Simulation summary

compound & case & method & remark & C_Q (e²qQ/h) of ¹⁷O [MHz] \\
\hline
a-InGaZnO$_4$ (low density, 5.24 g/cc) & O atom (bonded to 3 In and 1 Zn; 3.11 Å from the defect) at an O vacancy holding two H (charge 0; as two H on metals; the missing O was bonded to 2 Ga and 1 Zn; nearest metals Ga at 1.9 Å, Zn at 2.1 Å, Ga at 2.2 Å, In at 3.4 Å and Ga at 3.7 Å) & HSE06 on r2SCAN geometries & such values missed their lab check; a learned potential made the glass & 3.79 \\